DFT results

With DFT (r2SCAN), we obtain for IrGe in Pnma a rms displacement along one axis at 0 K (Ir) of 0.031 Å and a rms displacement along one axis at 0 K (Ge) of 0.038 Å.